Formula, Case, Theory, Remark, Calculated band gap of the pristine host [eV]
Si (Fd-3m) doped with 1.85 at.% substitutional In (9.2×10²⁰ cm⁻³), "periodically repeated neutral dopants, lattice constants fixed at the undoped r2SCAN values, no SOC", DFT (r2SCAN), not checked against measurements, 0.779
In2O3 (Ia-3) with Hf on 6.25% of the In sites (1.9×10²¹ cm⁻³), "periodic array of neutral dopants, site beside 6 O, at the undoped r2SCAN lattice, site symmetry 2, no spin-orbit coupling", HSE06 on r2SCAN geometries, not checked against measurements, 2.587
GaAs (F-43m) with Mg replacing 3.7% of the Ga atoms (8.1×10²⁰ cm⁻³), "periodically repeated neutral dopants, lattice constants fixed at the undoped r2SCAN values, no SOC", DFT (r2SCAN), not checked against measurements, 0.926